Formula  Space group  Case  Method  Vacuum work function [eV]
calcium cobalt silicide (CaCoSi2)  Cmcm  (131) surface plane, ISPIN = 1  r²SCAN  3.9
vanadium molybdenum boride (V3Mo2B6)  Cmmm  (081) surface plane  r²SCAN  4.7
V-Mo-Tc compound V8MoTc2  C2/m  (11-2) surface plane  r²SCAN  3.9
RbN2  Immm  (100) surface  r²SCAN  2.0